When ZnCoSr₂N [P4/mmm] is calculated with r²SCAN, the plasma energy is 2.98 eV, the root-mean-square Fermi velocity is 4.09 ×10⁵ m/s, the figure of merit ρ_0λ is 24.8 ×10⁻¹⁶ Ω m², the minimum plasma frequency is 2.90 eV, the largest intraband plasma frequency is 3.15 eV and the product of resistivity and electron mean free path along the most favourable axis is 22.7 ×10⁻¹⁶ Ω m².

We ran r²SCAN on Au₈CuGe₂ [C2/m] and found that its plasma energy is 5.48 eV, its root-mean-square Fermi velocity is 8.18 ×10⁵ m/s, its figure of merit ρ_0λ is 14.1 ×10⁻¹⁶ Ω m², its minimum plasma frequency is 5.14 eV, its largest intraband plasma frequency is 5.66 eV and its product of resistivity and electron mean free path along the most favourable axis is 13.4 ×10⁻¹⁶ Ω m².

We ran r²SCAN on Sn₂Ga₂Ba [I4/mmm] and found that its plasma energy is 5.50 eV, its root-mean-square Fermi velocity is 9.75 ×10⁵ m/s, its figure of merit ρ_0λ is 16.9 ×10⁻¹⁶ Ω m², its minimum plasma frequency is 2.54 eV, its largest intraband plasma frequency is 6.49 eV and its product of resistivity and electron mean free path along the most favourable axis is 12.7 ×10⁻¹⁶ Ω m².

When In₉Ru₂Ba [P6/mmm] is calculated with r²SCAN, the plasma energy is 3.19 eV, the root-mean-square Fermi velocity is 5.34 ×10⁵ m/s, the figure of merit ρ_0λ is 28.3 ×10⁻¹⁶ Ω m², the minimum plasma frequency is 2.91 eV, the largest intraband plasma frequency is 3.68 eV and the product of resistivity and electron mean free path along the most favourable axis is 20.7 ×10⁻¹⁶ Ω m².

We ran r²SCAN on ZnCuNi₂ [Cm] and found that its plasma energy is 5.25 eV, its root-mean-square Fermi velocity is 4.38 ×10⁵ m/s, its figure of merit ρ_0λ is 8.13 ×10⁻¹⁶ Ω m², its minimum plasma frequency is 5.10 eV, its largest intraband plasma frequency is 5.52 eV and its product of resistivity and electron mean free path along the most favourable axis is 6.69 ×10⁻¹⁶ Ω m².

We ran r²SCAN on In₃Ni₄La₂ [Cmce] and found that its plasma energy is 2.86 eV, its root-mean-square Fermi velocity is 3.04 ×10⁵ m/s, its figure of merit ρ_0λ is 19.9 ×10⁻¹⁶ Ω m², its minimum plasma frequency is 2.17 eV, its largest intraband plasma frequency is 3.20 eV and its product of resistivity and electron mean free path along the most favourable axis is 16.5 ×10⁻¹⁶ Ω m².

We ran r²SCAN on MgAu5In4 [P1] and found that its plasma energy is 5.65 eV, its root-mean-square Fermi velocity is 9.00 ×10⁵ m/s, its figure of merit ρ_0λ is 14.8 ×10⁻¹⁶ Ω m², its minimum plasma frequency is 5.34 eV, its largest intraband plasma frequency is 5.95 eV and its product of resistivity and electron mean free path along the most favourable axis is 13.4 ×10⁻¹⁶ Ω m².

We ran r²SCAN on CuPd₄Fe₃ [P4/mmm] and found that its plasma energy is 6.36 eV, its root-mean-square Fermi velocity is 5.98 ×10⁵ m/s, its figure of merit ρ_0λ is 8.89 ×10⁻¹⁶ Ω m², its minimum plasma frequency is 5.97 eV, its largest intraband plasma frequency is 6.54 eV and its product of resistivity and electron mean free path along the most favourable axis is 7.50 ×10⁻¹⁶ Ω m².

When Rh₄CrMg₃ [P4/mmm] is calculated with r²SCAN, the plasma energy is 4.82 eV, the root-mean-square Fermi velocity is 5.54 ×10⁵ m/s, the figure of merit ρ_0λ is 12.2 ×10⁻¹⁶ Ω m², the minimum plasma frequency is 4.76 eV, the largest intraband plasma frequency is 4.94 eV and the product of resistivity and electron mean free path along the most favourable axis is 11.5 ×10⁻¹⁶ Ω m².

When Ag₈PdCa₃ [R3m] is calculated with r²SCAN, the plasma energy is 4.73 eV, the root-mean-square Fermi velocity is 6.74 ×10⁵ m/s, the figure of merit ρ_0λ is 16.3 ×10⁻¹⁶ Ω m², the minimum plasma frequency is 4.62 eV, the largest intraband plasma frequency is 4.78 eV and the product of resistivity and electron mean free path along the most favourable axis is 15.7 ×10⁻¹⁶ Ω m².

When MnCr₃Zr₂ [C2/m] is calculated with r²SCAN, the plasma energy is 2.81 eV, the root-mean-square Fermi velocity is 2.72 ×10⁵ m/s, the figure of merit ρ_0λ is 18.0 ×10⁻¹⁶ Ω m², the minimum plasma frequency is 2.49 eV, the largest intraband plasma frequency is 2.98 eV and the product of resistivity and electron mean free path along the most favourable axis is 16.4 ×10⁻¹⁶ Ω m².

When Rh₂Ba [Fd-3m] is calculated with r²SCAN, the plasma energy is 3.94 eV, the root-mean-square Fermi velocity is 3.86 ×10⁵ m/s, the figure of merit ρ_0λ is 14.6 ×10⁻¹⁶ Ω m² and the transport spin polarization is 32 %.

When Ru5Si3 [P63/mcm] is calculated with r²SCAN, the plasma energy is 2.72 eV, the root-mean-square Fermi velocity is 2.68 ×10⁵ m/s, the figure of merit ρ_0λ is 19.3 ×10⁻¹⁶ Ω m², the minimum plasma frequency is 1.74 eV, the largest intraband plasma frequency is 4.02 eV and the product of resistivity and electron mean free path along the most favourable axis is 9.44 ×10⁻¹⁶ Ω m².

When Al₆Sr₂Ba [P6/mmm] is calculated with r²SCAN, the plasma energy is 2.64 eV, the root-mean-square Fermi velocity is 3.98 ×10⁵ m/s, the figure of merit ρ_0λ is 30.8 ×10⁻¹⁶ Ω m², the minimum plasma frequency is 2.04 eV, the largest intraband plasma frequency is 2.89 eV and the product of resistivity and electron mean free path along the most favourable axis is 25.4 ×10⁻¹⁶ Ω m².

We ran r²SCAN on HfTiSbAs [P-6m2] and found that its plasma energy is 2.15 eV, its root-mean-square Fermi velocity is 3.19 ×10⁵ m/s, its figure of merit ρ_0λ is 37.6 ×10⁻¹⁶ Ω m², its minimum plasma frequency is 1.86 eV, its largest intraband plasma frequency is 2.28 eV and its product of resistivity and electron mean free path along the most favourable axis is 33.2 ×10⁻¹⁶ Ω m².

When Ga₄Au₃AgY₂ [P-4m2] is calculated with r²SCAN, the plasma energy is 5.49 eV, the root-mean-square Fermi velocity is 7.36 ×10⁵ m/s, the figure of merit ρ_0λ is 12.6 ×10⁻¹⁶ Ω m², the minimum plasma frequency is 5.08 eV, the largest intraband plasma frequency is 5.69 eV and the product of resistivity and electron mean free path along the most favourable axis is 11.5 ×10⁻¹⁶ Ω m².